DFT results

LDA run on CMgZr3 [Pm-3m] finished: ΔHf = -0.37 eV per atom
PBEsol run on ScRh2PtB [P4/mmm] finished: ΔHf = -0.81 eV per atom
r²SCAN+D3(BJ) run on As2F2O6Sn [P-3m1] finished: ΔHf = -1.62 eV per atom
HSE06+D3(BJ) run on PtSSnTe3 [P3m1] finished: ΔHf = -0.39 eV per atom
revTPSS run on I6SrTh [R-3] (remark: doubtful: it includes the strain energy of another functional's geometry) finished: ΔHf = -1.53 eV per atom
PBEsol run on Al4CuPdY2 [Amm2] finished: ΔHf = -0.66 eV per atom
rVV10 run on I2PtTe [P2_1/m] finished: ΔHf = -0.47 eV per atom
r²SCAN+D3(BJ) run on AuBrS2 [C222_1] finished: ΔHf = -0.21 eV per atom
PET-MAD-S 1.6 (machine-learned potential) run on TaNbAl4 [F-43m] finished: ΔHf = -0.31 eV per atom
mBEEF run on LaAu4Sb [F-43m] finished: ΔHf = -0.55 eV per atom
r²SCAN run on TaWSe3S [Pm] (remark: doubtful: it includes the strain energy of another functional's geometry) finished: ΔHf = -0.81 eV per atom
r²SCAN-L run on HfO6SnZn2 [R3] finished: ΔHf = -2.21 eV per atom